- Mo(110) + (2×1)-O(3-fold hollow) at θ = 1/2, reaction Ru(EtCp)2 → C14H17Ru* + H* (by C-H scission, on the surface's metal atoms; Ru(EtCp)2 = bis(ethylcyclopentadienyl)ruthenium) at a full inhibitor layer of aniline (bound by aniline → C6H6N* + ½ H2; 3.9 per nm²), 10 Pa gas pressure, 1.82 nm² cell: transition-state theory on rev-vdW-DF2//r2SCAN+rVV10 (remark: not checked against measurements; assumes that the H is carried off; with estimated vibrations) log10 of the net rate per site in s⁻¹, ignoring competing reactions (150 °C) -31.8, log10 of the net rate per site in s⁻¹, ignoring competing reactions (250 °C) -25.9, log10 of the net rate per site in s⁻¹, ignoring competing reactions (350 °C) -21.9
- clean Ru(0001) surface, reaction [C8H17O3P]H* + Hf(NMe2)4 → [C8H17O3P]Hf(NMe2)3* + HNMe2 (Hf(NMe2)4 = tetrakis(dimethylamido)hafnium) at a full inhibitor layer of octylphosphonic acid (bound by OctPO3H2 → PC8H18O3* + ½ H2; 5.7 per nm²), less one molecule per cell,, 10 Pa gas pressure, 1.57 nm² cell: transition-state theory on r2SCAN+rVV10 (remark: not checked against measurements; a lower path may exist; from a constrained structure, not a true saddle; the final products' energy is unknown; the reference layer relaxed to a lower form; with estimated vibrations) log10 of the net rate per site in s⁻¹, ignoring competing reactions (150 °C) -62.2, log10 of the net rate per site in s⁻¹, ignoring competing reactions (250 °C) -51.6, log10 of the net rate per site in s⁻¹, ignoring competing reactions (350 °C) -44.3
- bare W(110), reaction HfCl4 → HfCl3* + Cl* at a full inhibitor layer of imidazole (bound by imidazole → C3H3N2* + ½ H2; 6.1 per nm²), less one molecule per cell,, 1.48 nm² cell, gas at 10 Pa: transition-state theory on r2SCAN+rVV10 (remark: not checked against measurements; an unconfirmed saddle; the inhibitors move aside, over an unknown barrier; the product can fall back, so it assumes a further step that takes 1 s; with estimated vibrations) log10 of the net rate per site in s⁻¹, ignoring competing reactions (150 °C) 1.9, log10 of the net rate per site in s⁻¹, ignoring competing reactions (250 °C) 0.8, log10 of the net rate per site in s⁻¹, ignoring competing reactions (350 °C) -1.4
- amorphous SiO2 with 4.1 OH/nm², reaction [C4H10O3P]* + Mo(PhEt)2 → [C4H10O3P]Mo(PhEt)* + PhEt (Mo(PhEt)2 = bis(ethylbenzene)molybdenum) at a full inhibitor layer of butylphosphonic acid (bound by BuPO3H2 + OH* → PC4H10O3* + H2O; 3.4 per nm²), less one molecule per cell,, 10 Pa gas pressure, 1.45 nm² cell: transition-state theory on rev-vdW-DF2//r2SCAN+rVV10 (remark: not checked against measurements; no saddle was found; one patch of a glass that a learned potential made; the products lie above the transition state; the slab has a lower form; with estimated vibrations) log10 of the net rate per site in s⁻¹, ignoring competing reactions (150 °C) -26.4, log10 of the net rate per site in s⁻¹, ignoring competing reactions (350 °C) -16.6
- clean TiN (100) facet, reaction LaCp3 → C15H14La* + H* (by C-H scission, on the surface's metal atoms; LaCp3 = tris(cyclopentadienyl)lanthanum) at a full inhibitor layer of aniline (bound by aniline → C6H6N* + ½ H2; 4.5 per nm²), 10 Pa gas pressure, 1.78 nm² cell: transition-state theory on optB88-vdW//r2SCAN+rVV10 (remark: not checked against measurements; assumes that the H is carried off; its electronic state is in doubt; other bonds change too; with estimated vibrations) log10 of the net rate per site in s⁻¹, ignoring competing reactions (150 °C) -24.9, log10 of the net rate per site in s⁻¹, ignoring competing reactions (250 °C) -20.4, log10 of the net rate per site in s⁻¹, ignoring competing reactions (350 °C) -17.3
- bare Cu(111), reaction HfCp(NMe2)3 → C11H22HfN3* + H* (by C-H scission; HfCp(NMe2)3 = (cyclopentadienyl)tris(dimethylamido)hafnium) at a full inhibitor layer of (dimethylamino)dimethyl(octyl)silane (bound by SiMe2(nOct)(NMe2) → SiC12H28N* + ½ H2; 1.3 per nm²), 1.48 nm² cell, gas at 10 Pa: transition-state theory on rev-vdW-DF2//r2SCAN+rVV10 (remark: not checked against measurements; a product has no bond to the surface, and might desorb; assumes that the H is carried off; the inhibitors move aside, over an unknown barrier; with estimated vibrations) log10 of the net rate per site in s⁻¹, ignoring competing reactions (150 °C) -11.3, log10 of the net rate per site in s⁻¹, ignoring competing reactions (250 °C) -9.6, log10 of the net rate per site in s⁻¹, ignoring competing reactions (350 °C) -8.5
- amorphous HfO2 with 6.7 OH per nm², reaction O-H* + HfCpCl3 → O-Hf(C5H5)Cl2* + HCl (HfCpCl3 = trichloro(cyclopentadienyl)hafnium) at a full inhibitor layer of acetic acid (bound by AcOH + OH* → C2H3O2* + H2O; 6.7 per nm²), less one molecule per cell,, 1.19 nm² cell, gas at 10 Pa: transition-state theory on r2SCAN+rVV10 (remark: not checked against measurements; a surface atom is drawn up, over an unknown barrier; from a constrained structure, not a true saddle; one patch of a glass that a learned potential made; with estimated vibrations) log10 of the net rate per site in s⁻¹, ignoring competing reactions (150 °C) -16.6, log10 of the net rate per site in s⁻¹, ignoring competing reactions (250 °C) -13.9, log10 of the net rate per site in s⁻¹, ignoring competing reactions (350 °C) -12.1
- amorphous Al2O3 with 7.2 OH/nm², reaction C8H11O2Si* + H* → C6H6 + C2H6O2Si* at a full inhibitor layer of trimethoxy(phenyl)silane (bound by SiPh(OMe)3 + H* → SiC8H11O2* + CH4O; 1.8 per nm²), cell footprint 1.11 nm²: transition-state theory on r2SCAN+rVV10 (remark: this method missed its lab check on layers' densities and losses; one patch of a glass that a learned potential made; the slab has a lower form; with estimated vibrations) log10 of the net rate per site in s⁻¹, ignoring competing reactions (150 °C) -4.6, log10 of the net rate per site in s⁻¹, ignoring competing reactions (250 °C) -1.3, log10 of the net rate per site in s⁻¹, ignoring competing reactions (350 °C) 0.9, log10 of the net rate per site in s⁻¹, ignoring competing reactions (450 °C) 2.6